Task: estimate the SevenNet-0 (machine-learned potential) result for orthorhombic molybdenum monoboride (MoB) (Pnma).
Answer: formation energy -0.61 eV/atom
As measured, MoB (phase not stated) has a formation enthalpy of -0.455 eV/atom (298 K).

Task: estimate the GGA-PBEsol result for monoclinic Be₄CN₈Si₃ (C2).
Answer: formation energy -1.11 eV/atom

Q: What does PET-OMat-S (machine-learned potential) give for monoclinic C₃Cr₂Hf₂ (C2/m)?
A: The formation energy is -0.61 eV/atom.

Task: estimate the GGA-PBEsol result for orthorhombic Br₂CaClNa (Cmcm).
Answer: formation energy -2.05 eV/atom

Q: What does r2SCAN+SOC give for Sc2RuPd (P4/mmm)?
A: The formation energy is -0.87 eV/atom.

Task: estimate the r²SCAN result for orthorhombic Si₆Ta₂Ti (C222).
Answer: formation energy -0.49 eV/atom

Q: What does rSCAN give for trigonal C₈Si₅Ta₃ (P3m1)?
A: The formation energy is -0.07 eV/atom.

Q: What does rVV10 give for hexagonal Hf₃MnSc₃Te₂ (P-62m)?
A: The formation energy is -0.48 eV/atom.

Q: What does GGA-PBEsol give for CsAgBr2 (P4/nmm)?
A: The formation energy is -1.18 eV/atom.

Task: estimate the HSE result for cubic PbSe₄Zn₃ (Pm-3m).
Answer: formation energy -0.42 eV/atom

Q: What does r²SCAN give for Ba3MoO6 (R-3)?
A: The formation energy is -2.80 eV/atom.

Task: estimate the rSCAN result for orthorhombic Au₃Bi₂In (Cmcm) (remark: doubtful: it includes the strain energy of another functional's geometry).
Answer: formation energy -0.10 eV/atom